At the r²SCAN+rVV10 level, Cs1 Eu1 S2 (P63/mmc) shows a bulk-to-shear modulus ratio of 1.85, a longitudinal sound velocity of 3.77 km/s, a transverse acoustic velocity of 2.11 km/s, an average acoustic velocity of 2.35 km/s, a Debye temperature T_D of 225 K and a theoretical minimum κ_L of 0.46 W/mK.
At the r2SCAN level, ZrPdGa2 (P4/mmm) shows a principal EFG component V_zz at the Zr site of 1.81 ×10²¹ V/m², an asymmetry parameter of the electric field gradient at Zr of 0.00, a Zr quadrupolar coupling constant C_Q (absolute value) of 7.71 MHz, a highest Zr NQR frequency of 2.31 MHz, a principal EFG component V_zz at the Pd site of -0.52 ×10²¹ V/m² and an asymmetry parameter of the electric field gradient at Pd of 0.00.
At the r²SCAN+rVV10 level, La4Pd3Bi8 (P-4m2) shows an ε′(633 nm) of 0.32 and an Im(ε) at 633 nm of 9.7.
According to r2SCAN, Ag1 In4 Mg5 (P4/mmm) has a L* (CIELAB colour) of 93, a CIE a* of 2, a b* value of 3 and a CIELAB chroma C* of 3.